{"compound": "Rb2SrP4O12", "space_group": "I-4, no. 82", "method": "hybrid DFT (HSE06)", "calculated band gap [eV]": 7.56}
{"compound": "RbScSe2", "space_group": "R-3m, no. 166", "method": "hybrid DFT (HSE06)", "calculated band gap [eV]": 2.30}
{"compound": "KNaNb2O4", "space_group": "R-3m", "method": "hybrid DFT (HSE06)", "calculated band gap [eV]": 2.27}
{"compound": "ZrBi", "space_group": "P63/mmc, no. 194", "method": "hybrid DFT (HSE06)", "calculated band gap [eV]": 0.00}
{"compound": "CrO2 (chromium dioxide)", "space_group": "I-42d, no. 122", "method": "hybrid DFT (HSE06)", "calculated band gap [eV]": 1.14}
{"compound": "CaTiO3 (calcium titanate)", "space_group": "P4/mbm, no. 127", "method": "hybrid DFT (HSE06)", "calculated band gap [eV]": 3.46, "experiment": "CaTiO3 (orthorhombic perovskite, Pnma): band gap = 3.46 eV"}
{"compound": "AgAuGa2O4", "space_group": "R-3m, no. 166", "method": "hybrid DFT (HSE06)", "calculated band gap [eV]": 0.81}
{"compound": "CsTlCl3 (cesium thallium trichloride)", "space_group": "Fm-3m, no. 225", "method": "DD-RSH-CAM with spin-orbit coupling", "calculated band gap [eV]": 2.27, "experiment": "CsTlCl3 (double perovskite): band gap = 2.5 eV (indirect)"}